Simulation summary

| Crystal | Case | Theory | Remark | Result |
|---|---|---|---|---|
| Cl-doped amorphous Ga-Zn-O (one Cl_O, Ga:Zn = 1:1) | at an O site originally bonded to Ga at 1.85 Å, Ga at 1.89 Å, Zn at 1.97 Å | DD-PBE0 | a learned potential made the glass; not checked against measurements; one site in one model | energy of the oxygen vacancy filling reaction with half a molecule of Cl₂ (defect charge 0 unfilled and +1 filled, Fermi level at the conduction band minimum, negative if favoured) -1.11 eV; energy of the oxygen vacancy filling reaction with half a molecule of Cl₂ (defect charge +2 unfilled and +1 filled, Fermi level at the conduction band minimum, negative if favoured) -2.45 eV |
| a-InGaZnO (In:Ga:Zn = 4:1:1) with one O atom replaced by F | at an O site originally bonded to In at 2.05 Å, In at 2.18 Å, In at 2.26 Å, In at 2.46 Å | hybrid DFT (HSE06) | a learned potential made the glass; not checked against measurements; one site in one model | energy of the oxygen vacancy filling reaction with half a molecule of F₂ (defect charge +2 unfilled and +1 filled, Fermi level at the conduction band minimum, negative if favoured) -3.53 eV |
| Cl-doped amorphous In-Ga-O (one Cl_O, In:Ga = 3:1) | at an O site originally bonded to In at 2.15 Å, In at 2.16 Å, In at 2.17 Å, In at 2.21 Å | DD-PBE0 | a learned potential made the glass; not checked against measurements; one site in one model; includes a lasting rearrangement of the glass | energy of the oxygen vacancy filling reaction with half a molecule of Cl₂ (defect charge 0 unfilled and +1 filled, Fermi level at the conduction band minimum, negative if favoured) -1.85 eV; energy of the oxygen vacancy filling reaction with half a molecule of Cl₂ (defect charge +2 unfilled and +1 filled, Fermi level at the conduction band minimum, negative if favoured) -2.45 eV |
| Cl-doped amorphous Ga-Zn-O (one Cl_O, Ga:Zn = 1:5) | at an O site originally bonded to Ga at 1.80 Å, Ga at 1.82 Å, Zn at 1.96 Å | HISS | a learned potential made the glass; not checked against measurements; one site in one model; includes a lasting rearrangement of the glass | energy of the oxygen vacancy filling reaction with half a molecule of Cl₂ (defect charge 0 unfilled and +1 filled, Fermi level at the conduction band minimum, negative if favoured) -1.55 eV; energy of the oxygen vacancy filling reaction with half a molecule of Cl₂ (defect charge +2 unfilled and +1 filled, Fermi level at the conduction band minimum, negative if favoured) -4.05 eV |
| a-InGaZnO (In:Ga:Zn = 1:4:1) with one O atom replaced by Cl | mean over sites | DD-PBE0 | a learned potential made the glass; not checked against measurements; the sites that gave a value needn't be typical | energy of the oxygen vacancy filling reaction with half a molecule of Cl₂ (defect charge 0 unfilled and +1 filled, Fermi level at the conduction band minimum, negative if favoured) -1.16 eV; energy of the oxygen vacancy filling reaction with half a molecule of Cl₂ (defect charge +2 unfilled and +1 filled, Fermi level at the conduction band minimum, negative if favoured) -2.63 eV |